r²SCAN+rVV10 predicts that wz-GaN:Li,Hf with 8.33% Li and 16.7% Hf as percentages of all cation sites (zero stress, one Ga36Hf8Li4N48 special quasirandom structure (SQS)) has an average bond length of Li of 2.064 angstrom.